First-principles data

| crystal | space group | system | functional | theoretical Kane energy of the transition across the least direct gap [eV] |
|---|---|---|---|---|
| β-GeS2 | - | - | r2SCAN+rVV10 | 0.08 |
| Ba2SrNbO5(OH) | P1 | gap: HSE06, wavelength: 1064, thickness: 500 | r2SCAN meta-GGA | 0.00 |